Computed values

| crystal | space group | method | calculated least direct gap [eV] | calculated band gap with spin-orbit coupling [eV] |
|---|---|---|---|---|
| rhombohedral Ag3CsRb2Sb2 | R-3m | hybrid DFT (HSE06) | 1.86 | 1.64 |